Calculated properties

GW (G0W0 from r2SCAN) gives fluorite-type barium difluoride (+1.6% biaxial strain in the (110) plane, other dimensions held) a computed band-gap energy of 9.71 eV. Experimentally, unstrained BaF2 (cubic fluorite, Fm-3m) has a band gap of 11.0 eV.